Simulation summary

According to r2SCAN+rVV10, the band of the bend of OH bonded to Si (the highest in wavenumber of 4 such; one mode per cell) at the reacting site before the step O-H* + HfCl4 → O-HfCl3* + HCl on amorphous SiO2 with 4.1 OH/nm² (1.5 nm² cell) (remark: one small patch, and a learned potential made the glass) has a fraction of the band's vibrational character from the assigned motion of 72 %.
According to r2SCAN+rVV10, the band of the antisymmetric Mo-F stretch of F bonded to Mo (mixed with the wag of NH2 bonded to Si; motion of the slab's own bonds; 5 modes per cell) at the reacting site before the step N-MoF5* + N2H4 → N-MoF4(NHNH2)* + HF (earlier: MoF6 binds at N-H and loses F as HF; one surface proton had also moved) on NH2/NH-terminated β-Si3N4(0001) (6.0 NH2 nm⁻², 6.0 NH nm⁻²) (1.5 nm² cell) (remark: less sure, as it couples to atoms that were held) has a fraction of the band's vibrational character from the assigned motion of 42 %.
At the r2SCAN+rVV10 level, the band of the rock of CH3 bonded to N (mixed with the rock of CH3 bonded to C; the lower in wavenumber of 2 such; 2 modes per cell) at the reacting site after the step Si-H* + Hf(NEtMe)4 → Si-NEtMe* + HfH(NEtMe)3 on H-saturated Si(100)-2×1 (two H per dimer, one on each Si) (1.2 nm² cell) (remark: the product may have lower forms) shows a fraction of the band's vibrational character from the assigned motion of 50 %.